Crystal, Space group, Case, Method, Remark, Result, measured
WO3, P4/nmm, -, DFT (PBE), -, computed smallest direct gap 0.621 eV, "WO3 (P21/c): smallest direct gap 3.5 eV (direct optical gap, photoelectrochemical)"
WSSe, -, sheet, DFT (PBE), doubtful, electron affinity 4.1 eV, -
Cd₂MgTe₄Zn, Cm, +1% equibiaxial strain in (001), PET-OMAD-S (machine-learned potential), -, volume 33 Å³ per atom, -
BaGeIn₂Si, I4mm, -, DFT (PBEsol), -, volume 25 Å³ per atom, -
strontium zirconate, Pnma, -, DFT (PBE), doubtful: it includes the strain energy of another functional's geometry, energy of formation -3.3 eV per atom, formation enthalpy -422.6 kcal/mol (298 K)
thortveitite-type yttrium disilicate, -, uniaxial strain ∥ [001]: +1.6%, HSE06@PBE, -, computed smallest direct gap 6.611 eV, -
InSbTe₃, R3m, -, PBE+D3(BJ), doubtful, density of states within about 0.2 eV of the Fermi level 0.171 states/eV per atom, -
BrMn₂Sb, R3m, cell parameters taken from Mn₂AsBr, DFT-LDA, -, net moment 0.0 μB per atom, -